Task: estimate the ωB97X-D3(BJ) result for the reactant complex of the gas-phase protolysis SnCl2 + PH3 → Sn(PH2)Cl + HCl (singlet).
Answer: Sn–Cl distance (bond broken in the reaction) 2.40 Å, Sn-Cl MBO (bond broken on reaction) 0.86, H–P distance (bond broken in the reaction) 1.40 Å, H-P MBO (bond broken on reaction) 0.96, Sn-P internuclear distance for the bond formed in going from reactants to products 2.74 Å and Sn–P Mayer BO (bond made in the reaction) 0.47